Computed values

Q: What does GGA-PBE give for HfTi4N5(001) surface in I4/m (8.7 Å thick)?
A: The average nearest-neighbor distance is 2.048 Å, the slab thickness between the outermost nuclei is 6.561 Å and the smallest interatomic separation is 1.973 Å.

Task: estimate the GGA-PBE result for monoclinic lanthanum orthoborate(010) surface (5.1 Å thick).
Answer: specific surface energy 0.93 J m-2